Computed values

Q: What does DFT (LDA) give for ordered Hf$_{0.5}$Zr$_{0.25}$Ti$_{0.25}$S$_2$ (#111)?
A: The energy of formation is -1.43 eV per atom.

Q: What does DFT-PBEsol give for ordered Mo$_{0.75}$W$_{0.25}$Si$_2$ (#71) (remark: doubtful: it includes the strain energy of another functional's geometry)?
A: The energy of formation is -0.56 eV per atom.

Q: What does DFT-PBE give for the hafnium zirconium tin oxide HfZrSnO6 (P3m1)?
A: The energy of formation is -2.75 eV per atom.

Task: estimate the PET-OMat-S (machine-learned potential) result for PbZnTi$_4$C$_2$ (#187).
Answer: energy of formation -0.59 eV per atom

Q: What does DFT-PBEsol give for SnZnCu$_2$O$_4$ (#164)?
A: The energy of formation is -0.88 eV per atom.

Task: estimate the MACE-MPA-0+D3(BJ) (machine-learned potential) result for ordered Ba$_{0.5}$Ca$_{0.5}$ZrO$_3$ (#123).
Answer: energy of formation -3.38 eV per atom

Task: estimate the DFT-PBE result for ZrSiGe$_2$ (#115).
Answer: energy of formation 0.33 eV per atom

Q: What does DFT-PBEsol give for Bi$_6$GaIn$_5$ (#115)?
A: The energy of formation is -0.01 eV per atom.

Q: What does DFT (LDA) give for Ge$_2$SbInS$_5$ (#156) (remark: doubtful: it includes the strain energy of another functional's geometry)?
A: The energy of formation is -0.42 eV per atom.

Q: What does MACE-MPA-0 (machine-learned potential) give for MoZrP (#189)?
A: The energy of formation is -1.00 eV per atom.

Task: estimate the revPBE result for Ni$_2$PtFe$_3$ (#12) (remark: doubtful: it includes the strain energy of another functional's geometry).
Answer: energy of formation -0.15 eV per atom

Q: What does DFT-PBE give for InPdY (#216)?
A: The energy of formation is -0.65 eV per atom.

Task: estimate the DFT-PBE result for ordered ZnS$_{0.5}$Se$_{0.5}$ (#166).
Answer: energy of formation -0.43 eV per atom

Task: estimate the SCAN result for HfZrNb2O8 (Amm2) (remark: doubtful: it includes the strain energy of another functional's geometry).
Answer: energy of formation -3.15 eV per atom

Task: estimate the DFT-PBEsol result for Zr$_2$LaNaO$_6$ (#121).
Answer: energy of formation -3.27 eV per atom

Task: estimate the DFT-PBEsol result for the indium gallium aluminum phosphide In4GaAlP6 (P3m1).
Answer: energy of formation -0.26 eV per atom